Computed values

r²SCAN+rVV10 gives rhombohedral Si₃Te₄ (R3̄m) a compression modulus of 42 GPa.

r²SCAN predicts that hexagonal CsScO₂ (P6₃/mmc) has a compression modulus of 103 GPa.

r²SCAN+rVV10 predicts that La2ReO4Cl2 (Cmmm) has a compression modulus of 72 GPa.

r²SCAN predicts that monoclinic RaSiO₃ (C2/c) has a compression modulus of 63 GPa.

r²SCAN predicts that tetragonal V₈CoAl (P4/mmm) has a compression modulus of 145 GPa.

r²SCAN predicts that Mn2Co3Si8 (P4/mmm) has a compression modulus of 216 GPa.

r²SCAN predicts that orthorhombic YScO₃ (Ibca) has a compression modulus of 162 GPa.

r²SCAN+U gives tetragonal BaCuSi₂O₆ (I4/mmm) a compression modulus of 86 GPa.